Calculated properties

PdBaSe in P2₁3 was studied in r²SCAN, where its bulk modulus B_0 equals 49 GPa. Within r2SCAN+rVV10, Ga₃BaLiN₄ in P4₂/m is found to have a bulk modulus B_0 of 129 GPa. Within r2SCAN+rVV10, the (210) surface of Al5As3S3 in Pmc21 is found to have a surface formation energy of 0.75 J/m^2. Within r²SCAN, the (101̄1) face of CuTi₄O₂ in P6₃/mmc is found to have a surface formation energy of 1.84 J/m^2.